compound & space group & system & method & result \\
\hline
hexagonal CrMoP2 & P-6m2 & superlattice period 4 + 4 & HSE & ΔHf -0.4 eV/atom \\
K2BiSbS2Te2 & Pm & 3 + 3 superlattice & GGA-PBEsol & calculated energy gap 0.8 eV \\
tetragonal BaCo2Ga4Mg2Sr & P4/mmm & superlattice period 2 + 2 & r²SCAN & V/N 21 Å³ per atom \\
tetragonal CaGeN & P4/nmm & - & MACE-MPA-0 (machine-learned potential) & V/N 16 Å³ per atom \\
β-Cr2N & P-31m & - & PBEsol+DMFT & maximum PM-phase persistent d-shell moment 0.456 Bohr magnetons; maximum instantaneous local moment of a d shell 2.056 Bohr magnetons; m*/m_band 1.527 \\
monoclinic AuCaCuSn2 & P2/c & superlattice period 2 + 2 & r²SCAN & ΔHf -0.4 eV/atom \\
tetragonal CHf2Zr2 & P4/mmm & superlattice period 1 + 1 & PET-OMAD-S (machine-learned potential) & Debye temperature from elastic constants 312.8 K \\
PtSn4-type IrSn4 & - & - & HSEsol & density of states within about 0.4 eV of the Fermi energy 0.304 states/eV per atom \\